[DFT-r2SCAN] largely disordered Pb3Nb/Al2O3, with 2 O/nm² at the interface (remark: a learned potential made the glass): Φm,vac (separated metal slab) = 4.385 eV, ideal work of separation with unrelaxed surfaces = 1.212 J m-2
[r2SCAN+rVV10 with HSE06 band edges] Ag (001) deposited on rhombohedral perovskite-structured LaAlO3 (10−14): Schottky barrier to the conduction band = 1.51 eV
[DFT-r2SCAN] Al/Si junction, Al(001) on Si(001), with substitutional Ga on the Si site at the interface, 1.69×10¹⁴ per cm² (remark: another sort of site lies lower; the contact is strongly strained; an idealized interface; this method failed its lab check): site energy when replacing a host atom in the second aluminum atomic layer, with the main interface site taken as zero = -0.17 eV, energy on the substitutional site in the interior of Al relative to the main interface site = 0.07 eV
[r2SCAN+rVV10] Fd-3m La2Hf2O7(110) on Pbcn Rh2O3(010): interfacial work of separation = 1.40 J m-2, shortest interatomic distance across the interface = 2.00 angstrom, interfacial dipole = -0.87 eV
[r2SCAN+rVV10] pyrochlore La2Zr2O7 (110)/cubic SrO (100): interfacial work of separation = 1.12 J m-2, shortest interatomic distance across the interface = 2.10 angstrom, interfacial dipole = 1.10 eV
[r2SCAN+rVV10] Ti (0001) deposited on BN (110) (zinc blende type): interfacial spacing d = 1.77 angstrom
[r2SCAN+rVV10 with HSE06 band edges] Pm-3m FeCo(110) on Pnma BaH2(100) (remark: this method failed a lab check: a barrier's change between two metals on one substrate): Schottky barrier to the conduction band = 1.21 eV, Schottky barrier to the valence band = 2.67 eV
[r2SCAN+rVV10] trigonal Sb2Te (0001)/orthorhombic PdP2O6 (210) (remark: this method failed a lab check: work of separation): interfacial work of separation = 0.83 J m-2